First-principles data

According to vdW-DF-cx, tetragonal Ba4SbTe2I in I4/mmm (remark: without LO-TO splitting) has a highest phonon wavenumber at q = 0 (without LO–TO splitting) of 128 cm⁻¹.

According to DFT-PBEsol, orthorhombic Nb3C in Cmcm has an electrical resistivity at 300 K of 25.9 μΩ cm.

At the optB88-vdW level, Ni3PtN in Pm-3m shows a cell volume per atom of 11.0 A^3/atom.

According to DFT (LDA), tetragonal ZnNiRhHf in I-4m2 has a ΔHf of -0.62 eV per atom.

At the vdW-DF2 level, Li3YAs2 in P-3m1 shows a ΔHf of -1.03 eV per atom.

According to DFT-PBEsol, tetragonal GaAu2TiLa in I-4m2 has a basal-plane ρλ of 15.87 10⁻¹⁶ Ω m², a bulk resistivity × MFP, c direction of 30.68 10⁻¹⁶ Ω m², a polycrystalline Poisson's ratio ν (Hill average) of 0.392, a polycrystalline longitudinal sound velocity of 3.684 km/s, a transverse elastic wave velocity in the polycrystal of 1.554 km/s and a Debye temperature from elastic constants of 190.4 K.

At the DFT-r2SCAN level, BaLu2As2 in I4/mmm shows a calculated E_gap of 0.00 eV.

According to DD-RSH-CAM+SOC, tetragonal Ga4NAs2P in I-42m has a calculated minimum direct band gap of 0.820 eV.

According to SCAN, tetragonal Zr2CO in P4mm has a DOS within ~0.4 eV of EF of 0.301 states/eV per atom.

According to DFT (LDA), rhombohedral Ni3Ba in R-3m has a ΔHf of -0.03 eV per atom.

At the DD-RSH-CAM level, trigonal ZrMgTeO6 in P312 (+3% biaxial strain in the (11-20) plane, other dimensions held) shows a calculated E_gap of 5.81 eV.

At the DFT-HSE06 level, monoclinic Ga2InScN4 in C2/m (on the lattice of ScInAl2N4) shows a calculated E_gap of 3.01 eV.